Calculated properties

## C5 Pb1 Si5 Sn1 (space group P3m1)
GGA-PBEsol results
enthalpy of formation: 0.19 eV per atom

## Al1 Cu1 Ni1 Pt1 (space group P4mm)
GGA-PBEsol results
enthalpy of formation: -0.35 eV per atom

## As1 Bi1 Na2 S6 Sn1 (space group P3)
MACE-MPA-0 (machine-learned potential) results
enthalpy of formation: -0.55 eV per atom

## Ag2 Cs1 Sb1 Te4 (space group I-42m)
DFT-LDA results
enthalpy of formation: -0.13 eV per atom

## Al1 N1 W2 (space group P6₃/mmc)
PBEsol+SOC results
remark: doubtful: it includes the strain energy of another functional's geometry
enthalpy of formation: -0.10 eV per atom

## Hf1 Mo1 Se3 Te1 (space group P3m1)
r2SCAN+rVV10 results
enthalpy of formation: -0.81 eV per atom

## Ga2CS (space group P3m1)
PBE+D3(BJ) results
enthalpy of formation: -0.12 eV per atom

## Cd1 Pb1 Se1 Te1 (space group R3m)
revTPSS results
enthalpy of formation: -0.42 eV per atom

## Cd1 Hf1 In2 O6 (space group P-6m2)
GGA-PBEsol results
enthalpy of formation: -1.82 eV per atom

## ordered W₀.₈₇₅Mo₀.₁₂₅ (space group P-4m2)
GGA-PBEsol results
enthalpy of formation: 0.09 eV per atom

## HfVS4 (space group C2/m), spins ferromagnetic
SCAN results
remark: doubtful: it includes the strain energy of another functional's geometry
enthalpy of formation: -1.35 eV per atom

## cadmium telluride (CdTe) (space group P6₃/mmc)
revPBE+D3(BJ) results
enthalpy of formation: -0.24 eV per atom
experimental value: CdTe (zincblende, F-43m): formation enthalpy -100 kJ/mol, or -0.518 eV/atom

## N2 Sn1 Sr1 (space group P4/nmm)
MACE-MPA-0 (machine-learned potential) results
enthalpy of formation: -0.30 eV per atom

## ordered Sn₀.₅Ge₀.₅O (space group Cm)
MACE-MPA-0 (machine-learned potential) results
remark: doubtful: it includes the strain energy of another functional's geometry
enthalpy of formation: -1.20 eV per atom

## Ge2 La3 N3 O4 (space group I-4m2)
r²SCAN results
enthalpy of formation: -1.99 eV per atom

## Re1 S4 W1 (space group P-6m2)
SevenNet-l3i5 (machine-learned potential) results
remark: doubtful: it includes the strain energy of another functional's geometry
enthalpy of formation: -0.56 eV per atom